Calculated properties

Within r2SCAN+rVV10//rev-vdW-DF2, *SiHF2 → *SiHF + *F over Ru(0001) (remark: the same calculation in rev-vdW-DF2 missed its lab check; further bonds break past the saddle) is found to have an intrinsic activation energy of the surface step, from the adsorbed reactant of 1.14 eV.